DFT results

otherwise clean Si(001)-2×1, reaction OH* → O* + H* (decomposition of an adsorbed fragment; the group's H moves to a surface Si atom that is two bonds from its site, and its O atom bonds to a surface Si atom that is bonded to its site) at the two atoms of one dimer (Si-OH and Si-H), 2.36 nm² cell; HSE06-D3(BJ)//r2SCAN+rVV10 (remark: r2SCAN+rVV10 missed its lab check on barriers; a spin crossing wasn't calculated; its electronic state is in doubt); barrier height with respect to the start of the path 1.92 eV; reverse activation barrier Ea(rev) 1.81 eV